Crystal & Space group & Case & Functional & Remark & Result \\
\hline
CdS & P63mc & I2 stacking fault on (0001), under 3% tensile strain along the plane's normal, counting the work against that constant stress, repeated every 49 Å & TASK on r²SCAN geometries & not checked against measurements & computed band gap narrowing 0.022 eV; valence band edge relative to the perfect crystal's 0.006 eV; conduction band edge relative to the perfect crystal's -0.016 eV \\
silicon carbide (SiC) & P6$_{3}$mc, no. 186 & stacking fault (1,2) on (0001), 4H polytype, Zhdanov numbers counted towards the Si face, repeated every 48 Å & HSE06 on r²SCAN geometries & a shift away from the gap comes only from the repetition & computed band gap narrowing -0.022 eV; valence band edge relative to the perfect crystal's 0.009 eV; conduction band edge relative to the perfect crystal's 0.031 eV \\
gallium phosphide (GaP) & P6$_{3}$mc, no. 186 & I1 stacking fault on (0001), repeated every 48 Å & HSE06 on r²SCAN geometries & a shift away from the gap comes only from the repetition & computed band gap narrowing -0.015 eV; valence band edge relative to the perfect crystal's -0.005 eV; conduction band edge relative to the perfect crystal's 0.010 eV \\
aluminum nitride (AlN) & P6$_{3}$mc, no. 186 & I2 stacking fault on (0001), repeated every 50 Å & DFT (r2SCAN) & not checked against measurements & computed band gap narrowing 0.471 eV; valence band edge relative to the perfect crystal's 0.055 eV; conduction band edge relative to the perfect crystal's -0.416 eV \\
indium arsenide (InAs) & P6$_{3}$mc, no. 186 & I1 stacking fault on (0001), repeated every 53 Å & DFT (r2SCAN) & not checked against measurements; a shift away from the gap comes only from the repetition & computed band gap narrowing 0.003 eV; valence band edge relative to the perfect crystal's -0.003 eV; conduction band edge relative to the perfect crystal's -0.006 eV \\
ZnTe & F-43m & antiphase boundary on (110), after sliding sideways from the ideal structure, under 2% tensile biaxial strain in the plane, repeated every 30 Å & TASK on r²SCAN geometries & not checked against measurements & computed band gap narrowing 1.275 eV; valence band edge relative to the perfect crystal's 0.620 eV; conduction band edge relative to the perfect crystal's -0.655 eV \\
germanium (Ge) & Fd$\bar{3}$m, no. 227 & twin lamella three spacings thick on (111), both faces together, repeated every 59 Å & HSE06 on r²SCAN geometries & not checked against measurements & computed band gap narrowing 0.087 eV; valence band edge relative to the perfect crystal's 0.025 eV; conduction band edge relative to the perfect crystal's -0.062 eV; computed band gap without the fault 0.753 eV \\
beryllium oxide (BeO) & P6$_{3}$mc, no. 186 & I1 stacking fault on (0001), under 2% tensile biaxial strain in the plane, repeated every 50 Å & TASK on r²SCAN geometries & not checked against measurements & computed band gap narrowing 0.039 eV; valence band edge relative to the perfect crystal's 0.012 eV; conduction band edge relative to the perfect crystal's -0.026 eV \\
gallium nitride (GaN) & P6$_{3}$mc, no. 186 & I1 stacking fault on (0001), under 3% compressive strain along the plane's normal, counting the work against that constant stress, repeated every 48 Å & TASK on r²SCAN geometries & not checked against measurements & computed band gap narrowing 0.035 eV; valence band edge relative to the perfect crystal's 0.007 eV; conduction band edge relative to the perfect crystal's -0.028 eV \\
cadmium telluride (CdTe) & F$\bar{4}$3m, no. 216 & twin lamella three spacings thick on (111), both faces together, repeated every 57 Å & TASK on r²SCAN geometries & not checked against measurements; a shift away from the gap comes only from the repetition & computed band gap narrowing -0.005 eV; valence band edge relative to the perfect crystal's 0.003 eV; conduction band edge relative to the perfect crystal's 0.008 eV \\
boron nitride (BN) & F$\bar{4}$3m, no. 216 & intrinsic stacking fault on (111), under 3% compressive strain along the plane's normal, counting the work against that constant stress, repeated every 47 Å & TASK on r²SCAN geometries & not checked against measurements; a shift away from the gap comes only from the repetition & computed band gap narrowing -0.044 eV; valence band edge relative to the perfect crystal's -0.008 eV; conduction band edge relative to the perfect crystal's 0.036 eV \\
BAs & F-43m & coherent twin boundary on (111), a rotation twin, under 3% compressive strain along the plane's normal, counting the work against that constant stress, repeated every 35 Å & HSE06 on r²SCAN geometries & not checked against measurements; a shift away from the gap comes only from the repetition & computed band gap narrowing -0.029 eV; valence band edge relative to the perfect crystal's -0.012 eV; conduction band edge relative to the perfect crystal's 0.017 eV \\
aluminum antimonide (AlSb) & F$\bar{4}$3m, no. 216 & antiphase boundary on (110), after sliding sideways from the ideal structure, repeated every 30 Å & HSE06 on r²SCAN geometries & not checked against measurements & computed band gap narrowing 0.354 eV; valence band edge relative to the perfect crystal's 0.281 eV; conduction band edge relative to the perfect crystal's -0.073 eV; computed band gap without the fault 1.768 eV \\
AlAs & F-43m & coherent twin boundary on (111), a rotation twin, under 3% compressive strain along the plane's normal, counting the work against that constant stress, repeated every 35 Å & HSE06 on r²SCAN geometries & not checked against measurements; a shift away from the gap comes only from the repetition & computed band gap narrowing -0.049 eV; valence band edge relative to the perfect crystal's -0.001 eV; conduction band edge relative to the perfect crystal's 0.049 eV \\
ZnO & P63mc & I1 stacking fault on (0001), under 3% tensile strain along the plane's normal, counting the work against that constant stress, repeated every 51 Å & TASK on r²SCAN geometries & not checked against measurements & computed band gap narrowing 0.020 eV; valence band edge relative to the perfect crystal's 0.010 eV; conduction band edge relative to the perfect crystal's -0.010 eV \\
carbon (C) & Fd$\bar{3}$m, no. 227 & coherent twin boundary on (111), under 2% compressive biaxial strain in the plane, repeated every 35 Å & TASK on r²SCAN geometries & not checked against measurements; a shift away from the gap comes only from the repetition & computed band gap narrowing -0.041 eV; valence band edge relative to the perfect crystal's 0.020 eV; conduction band edge relative to the perfect crystal's 0.061 eV \\